* lone Mn ad-atom on Fe(100): transition-state theory on RPBE (remark: the same calculation in r2SCAN+rVV10 missed its lab check on barriers; functionals disagree on its spin) adatom hop rate per path along the easy diffusion direction at 25 °C 1.1e+10 s⁻¹, adatom hop rate per path along the easy diffusion direction at 100 °C 3e+10 s⁻¹
* lone Ir ad-atom on Au(111): transition-state theory on r2SCAN+rVV10 (remark: this method missed its lab check on barriers; functionals disagree on its spin) adatom hop rate per path along the easy diffusion direction at 25 °C 2.5e+10 s⁻¹, adatom hop rate per path along the easy diffusion direction at 100 °C 6.2e+10 s⁻¹
* lone B ad-atom on Re(0001): transition-state theory on r2SCAN+rVV10 (remark: this method missed its lab check on barriers) adatom hop rate per path along the easy diffusion direction at 25 °C 18000 s⁻¹, adatom hop rate per path along the easy diffusion direction at 100 °C 1e+06 s⁻¹, adatom hop rate per path along the easy diffusion direction at 250 °C 1e+08 s⁻¹, adatom hop rate per path along the easy diffusion direction at 400 °C 1.3e+09 s⁻¹
* one Mn adatom on the Ru(0001) surface biaxially compressed by 1.5%: transition-state theory on r2SCAN+rVV10 (remark: not checked against measurements) adatom hop rate per path along the easy diffusion direction at 25 °C 1.1e+10 s⁻¹, adatom hop rate per path along the easy diffusion direction at 100 °C 3.3e+10 s⁻¹
* single Mn adatom on a MoSe2 monolayer: transition-state theory on PBEsol with r2SCAN+rVV10's prefactor (remark: the same calculation in r2SCAN+rVV10 missed its lab check on barriers; a closer site of lower spin may have been missed) adatom hop rate per path along the easy diffusion direction at 25 °C 1.1e+07 s⁻¹, adatom hop rate per path along the easy diffusion direction at 100 °C 1.4e+08 s⁻¹, adatom hop rate per path along the easy diffusion direction at 250 °C 2.7e+09 s⁻¹, adatom hop rate per path along the easy diffusion direction at 400 °C 1.4e+10 s⁻¹
* single silicon adatom on a bare NiAl(110) surface: transition-state theory on rev-vdW-DF2 with r2SCAN+rVV10's prefactor (remark: the same calculation in r2SCAN+rVV10 missed its lab check on barriers) adatom hop rate per path along the easy diffusion direction at 25 °C 93000 s⁻¹, adatom hop rate per path along the easy diffusion direction at 100 °C 3.6e+06 s⁻¹, adatom hop rate per path along the easy diffusion direction at 250 °C 2.3e+08 s⁻¹, adatom hop rate per path along the easy diffusion direction at 400 °C 2.3e+09 s⁻¹
* lone Si ad-atom on Mo(211): transition-state theory on RPBE with r2SCAN+rVV10's prefactor (remark: the same calculation in r2SCAN+rVV10 missed its lab check on barriers) adatom hop rate per path along the easy diffusion direction at 25 °C 4000 s⁻¹, adatom hop rate per path along the easy diffusion direction at 100 °C 270000 s⁻¹, adatom hop rate per path along the easy diffusion direction at 250 °C 3.2e+07 s⁻¹, adatom hop rate per path along the easy diffusion direction at 400 °C 4.5e+08 s⁻¹
* a single Co adatom on graphene under 3% of biaxial tension: transition-state theory on r2SCAN+rVV10 (remark: this method missed its lab check on barriers; assumes that the spin changes freely along the path; only a scale, as the barrier is under 3 kT) adatom hop rate per path along the easy diffusion direction at 400 °C 9.8e+11 s⁻¹
* a single H adatom on Nb(110): transition-state theory on PBEsol with r2SCAN+rVV10's prefactor (remark: the same calculation in r2SCAN+rVV10 missed its lab check on barriers) adatom hop rate per path along the easy diffusion direction at 25 °C 2e+08 s⁻¹, adatom hop rate per path along the easy diffusion direction at 100 °C 1.9e+09 s⁻¹, adatom hop rate per path along the easy diffusion direction at 250 °C 2.6e+10 s⁻¹, adatom hop rate per path along the easy diffusion direction at 400 °C 1.1e+11 s⁻¹
* a single Ag adatom on bare ZrN(100): transition-state theory on rev-vdW-DF2 with r2SCAN+rVV10's prefactor (remark: the same calculation in r2SCAN+rVV10 missed its lab check on barriers; the program warned about an electronic state; only a scale, as the barrier is under 3 kT) adatom hop rate per path along the easy diffusion direction at 25 °C 7.8e+10 s⁻¹, adatom hop rate per path along the easy diffusion direction at 100 °C 1.4e+11 s⁻¹, adatom hop rate per path along the easy diffusion direction at 250 °C 2.8e+11 s⁻¹, adatom hop rate per path along the easy diffusion direction at 400 °C 4.1e+11 s⁻¹
* a single Ni adatom on Al(111) under 3% of biaxial compression: transition-state theory on PBEsol with r2SCAN+rVV10's prefactor (remark: not checked against measurements) adatom hop rate per path along the easy diffusion direction at 25 °C 1.2e+11 s⁻¹
* a single Mg adatom on W(211): transition-state theory on RPBE with PBEsol's prefactor (remark: the same calculation in r2SCAN+rVV10 missed its lab check on barriers) adatom hop rate per path along the easy diffusion direction at 25 °C 3.6e+08 s⁻¹, adatom hop rate per path along the easy diffusion direction at 100 °C 2.2e+09 s⁻¹, adatom hop rate per path along the easy diffusion direction at 250 °C 1.8e+10 s⁻¹, adatom hop rate per path along the easy diffusion direction at 400 °C 5.5e+10 s⁻¹
* lone Mg ad-atom on Ag(100): transition-state theory on r2SCAN+rVV10 (remark: this method missed its lab check on barriers) adatom hop rate per path along the easy diffusion direction at 25 °C 4.4e+06 s⁻¹, adatom hop rate per path along the easy diffusion direction at 100 °C 7.3e+07 s⁻¹, adatom hop rate per path along the easy diffusion direction at 250 °C 1.8e+09 s⁻¹, adatom hop rate per path along the easy diffusion direction at 400 °C 1e+10 s⁻¹
* a single Ru adatom on Pt(111) with a quarter monolayer of C: transition-state theory on PBEsol with r2SCAN+rVV10's prefactor (remark: not checked against measurements; the added element's arrangement is assumed) adatom hop rate per path along the easy diffusion direction at 25 °C 4.2e-15 s⁻¹, adatom hop rate per path along the easy diffusion direction at 100 °C 1.2e-09 s⁻¹, adatom hop rate per path along the easy diffusion direction at 250 °C 0.0021 s⁻¹, adatom hop rate per path along the easy diffusion direction at 400 °C 6.2 s⁻¹
* one Ag adatom on the Rh(111) surface biaxially compressed by 3%: transition-state theory on r2SCAN+rVV10 with PBEsol's prefactor (remark: not checked against measurements; the slab's magnetism may be an artefact; only a scale, as the barrier is under 3 kT) adatom hop rate per path along the easy diffusion direction at 25 °C 7.3e+10 s⁻¹, adatom hop rate per path along the easy diffusion direction at 100 °C 1.3e+11 s⁻¹, adatom hop rate per path along the easy diffusion direction at 250 °C 2.5e+11 s⁻¹, adatom hop rate per path along the easy diffusion direction at 400 °C 3.5e+11 s⁻¹
* lone Al atom adsorbed on Cu(111) with both in-plane lattice constants expanded by 3%: transition-state theory on RPBE with r2SCAN+rVV10's prefactor (remark: not checked against measurements; only a scale, as the barrier is under 3 kT) adatom hop rate per path along the easy diffusion direction at 25 °C 6.4e+11 s⁻¹, adatom hop rate per path along the easy diffusion direction at 100 °C 8.5e+11 s⁻¹, adatom hop rate per path along the easy diffusion direction at 250 °C 1.2e+12 s⁻¹, adatom hop rate per path along the easy diffusion direction at 400 °C 1.4e+12 s⁻¹
* single sulfur adatom on a bare InAs(110) surface: transition-state theory on r2SCAN+rVV10 (remark: this method missed its lab check on barriers) adatom hop rate per path along the easy diffusion direction at 25 °C 0.12 s⁻¹, adatom hop rate per path along the easy diffusion direction at 100 °C 71 s⁻¹, adatom hop rate per path along the easy diffusion direction at 250 °C 100000 s⁻¹, adatom hop rate per path along the easy diffusion direction at 400 °C 6e+06 s⁻¹
* a single In adatom on bare NiSi(010), in the setting Pnma, whose b is the shortest axis: transition-state theory on r2SCAN+rVV10 (remark: this method missed its lab check on barriers; probably depends on the cell's size; the thin slab distorts; the surface is metastable, as it has a lower form) adatom hop rate per path along the easy diffusion direction at 25 °C 12000 s⁻¹, adatom hop rate per path along the easy diffusion direction at 100 °C 550000 s⁻¹, adatom hop rate per path along the easy diffusion direction at 250 °C 4.3e+07 s⁻¹, adatom hop rate per path along the easy diffusion direction at 400 °C 4.8e+08 s⁻¹
* single yttrium adatom on a bare GaN(10-10) surface: transition-state theory on HSE06//r2SCAN+rVV10 with r2SCAN+rVV10's prefactor (remark: the same calculation in r2SCAN+rVV10 missed its lab check on barriers; the adatom is metastable, as it's lower once it enters or rearranges the surface) adatom hop rate per path along the easy diffusion direction at 25 °C 0.025 s⁻¹, adatom hop rate per path along the easy diffusion direction at 100 °C 19 s⁻¹, adatom hop rate per path along the easy diffusion direction at 250 °C 36000 s⁻¹, adatom hop rate per path along the easy diffusion direction at 400 °C 2.4e+06 s⁻¹
* lone Pd ad-atom on Os(0001): transition-state theory on RPBE with r2SCAN+rVV10's prefactor (remark: the same calculation in r2SCAN+rVV10 missed its lab check on barriers) adatom hop rate per path along the easy diffusion direction at 25 °C 2.5e+09 s⁻¹, adatom hop rate per path along the easy diffusion direction at 100 °C 9.8e+09 s⁻¹, adatom hop rate per path along the easy diffusion direction at 250 °C 4.6e+10 s⁻¹
* lone Co atom adsorbed on Ir(111) with both in-plane lattice constants expanded by 3%: transition-state theory on r2SCAN+rVV10 (remark: not checked against measurements) adatom hop rate per path along the easy diffusion direction at 25 °C 7.6e+07 s⁻¹, adatom hop rate per path along the easy diffusion direction at 100 °C 6.4e+08 s⁻¹, adatom hop rate per path along the easy diffusion direction at 250 °C 7.2e+09 s⁻¹, adatom hop rate per path along the easy diffusion direction at 400 °C 2.8e+10 s⁻¹
* single Sb adatom on bare CoSi2(111), ending in a Si-Co-Si trilayer: transition-state theory on rev-vdW-DF2 with r2SCAN+rVV10's prefactor (remark: the same calculation in r2SCAN+rVV10 missed its lab check on barriers) adatom hop rate per path along the easy diffusion direction at 25 °C 1000 s⁻¹, adatom hop rate per path along the easy diffusion direction at 100 °C 74000 s⁻¹, adatom hop rate per path along the easy diffusion direction at 250 °C 1e+07 s⁻¹, adatom hop rate per path along the easy diffusion direction at 400 °C 1.5e+08 s⁻¹
* a single Sn adatom on 4H-SiC(0001), with one H on each top Si atom: transition-state theory on PBEsol with r2SCAN+rVV10's prefactor (remark: the same calculation in r2SCAN+rVV10 missed its lab check on barriers; only a scale, as the barrier is under 3 kT) adatom hop rate per path along the easy diffusion direction at 250 °C 5e+10 s⁻¹, adatom hop rate per path along the easy diffusion direction at 400 °C 8.5e+10 s⁻¹
* a single Pd adatom on monolayer 1T-ZrS2: transition-state theory on rev-vdW-DF2 with r2SCAN+rVV10's prefactor (remark: the same calculation in r2SCAN+rVV10 missed its lab check on barriers) adatom hop rate per path along the easy diffusion direction at 25 °C 0.38 s⁻¹, adatom hop rate per path along the easy diffusion direction at 100 °C 150 s⁻¹, adatom hop rate per path along the easy diffusion direction at 250 °C 130000 s⁻¹, adatom hop rate per path along the easy diffusion direction at 400 °C 5.8e+06 s⁻¹
* V/Pd(100) (single adatom): transition-state theory on r2SCAN+rVV10 with PBEsol's prefactor (remark: this method missed its lab check on barriers; the adatom is metastable, as it's lower once it enters or rearranges the surface; the slab's magnetism may be an artefact) adatom hop rate per path along the easy diffusion direction at 25 °C 4.5e-06 s⁻¹, adatom hop rate per path along the easy diffusion direction at 100 °C 0.020 s⁻¹, adatom hop rate per path along the easy diffusion direction at 250 °C 290 s⁻¹, adatom hop rate per path along the easy diffusion direction at 400 °C 58000 s⁻¹